| Formula | Symmetry | System | Theory | Energy relative to the unstrained cell [meV/atom] | Mean in-plane stress, positive in tension [GPa] |
|---|---|---|---|---|---|
| Mg3ZnTe4 | P-43m | +1.5% biaxial strain in the (111) plane | PET-OMAD-S (machine-learned potential) | 2.987 | 0.977 |
| TiSi4TaC6 | P3m1 | +1.2% biaxial strain in the (10-10) plane | N12 | 4.379 | 5.382 |
| B3 BeSe | - | +1.5% biaxial strain in the (001) plane | PET-OMat-S (machine-learned potential) | 3.140 | 1.952 |
| B19 TiAu | - | -3% biaxial strain in the (100) plane | EAM (force field) | 21.08 | -6.890 |